Formula & Symmetry & System & Theory & Remark & Result \\
\hline
PtMo2Se2Te4 & P-6m2 & - & PBEsol+DMFT & - & largest lasting moment of a d shell in the paramagnet 0.000 μB; largest instantaneous moment of a d shell 1.790 μB; mass enhancement of the quasiparticles 1.013 \\
orthorhombic BeSiN$_2$ & Pna2$_1$, orthorhombic & -0.5% (010) biaxial strain & DD-r²SCANH & - & computed band gap 7.44 eV \\
Zr$_2$HfS$_2$Se$_4$ & P3m1, trigonal & +1.5% (0001) biaxial strain & rVV10 & - & energy relative to the unstrained cell 4.524 meV/atom; mean in-plane stress, positive in tension 1.928 GPa \\
Ta$_6$CrMo$_5$ & Immm, orthorhombic & +1.5% (010) biaxial strain & CHGNet 0.3.0 (machine-learned potential) & - & volume 16.7 Å³ per atom \\
Bi$_6$Se$_4$S$_2$Te$_3$ & P-1, triclinic & - & HSE06+D3 & - & density 7.339 g/cm³; mean distance to the nearest neighbour 2.857 Å; lattice constant a 7.262 Å; lattice constant b 7.259 Å; lattice constant c 10.29 Å \\
CaSF & C2/m, monoclinic & - & AM05 & doubtful & hole mass (harmonic mean over directions) 3.744 m_e \\
MnV2S2Se2 & C2/m & spins up-up-down & DFT (LDA) & - & computed band gap 0.00 eV \\
NiTl2F6 & P-3m1 & - & DFT-PBEsol & doubtful: two programs disagree under PBEsol & Poisson's ratio (Hill average) 0.354; longitudinal speed of sound in a polycrystal 2.405 km/s; transverse speed of sound in a polycrystal 1.143 km/s; elastic Debye temperature 157.4 K \\
LiSmAu2P2 & P-3m1 & - & WC & - & computed band gap 0.00 eV \\
Ba$_3$SrAu$_2$O & C2/m, monoclinic & +1% axial strain along [010] at fixed cross-section & DFT-r2SCAN & - & density of states within about 0.2 eV of the Fermi level 0.745 states/eV per atom; energy relative to the unstrained cell 0.274 meV/atom; uniaxial stress, positive in tension 0.472 GPa \\
MnNi$_6$Zn & P-6m2, hexagonal & - & r²SCAN-L & - & density of states within about 0.2 eV of the Fermi level 0.808 states/eV per atom; spin polarisation near the Fermi level -46.92 %; largest spin moment on one atom 3.425 μB \\
NpBr$_4$ & I4$_1$/amd, tetragonal & +0.75% (100) biaxial strain & DFT-HSE06 & - & net moment 0.60 μB per atom \\